DFT results

r²SCAN gives a film, in (100) orientation, of VRhAs (about 12 Å thick, with bismuth in place of the outermost arsenic) a density of states within about 0.2 eV of the Fermi level of 0.654 states/eV per atom, a spin polarisation near the Fermi level of 9.46 % and a largest spin moment on one atom of 1.863 μB. r²SCAN gives CeOs2Si2 (I4/mmm) a density of states within about 0.2 eV of the Fermi level of 0.993 states/eV per atom.